When the surface reaction HCOOH* → HCOO* + H* over Rh(111) in the presence of 1.3 adsorbed acac groups per nm² (1.57 nm² cell, acac: acetylacetonate) is calculated with r2SCAN+rVV10//rev-vdW-DF2 (remark: the same calculation in rev-vdW-DF2 missed its lab check on clean surfaces' barriers; the slab's lower magnetic state isn't used), the forward activation barrier from the adsorbed reactant is 0.45 eV and the transition-state energy relative to the separately adsorbed products is 1.27 eV.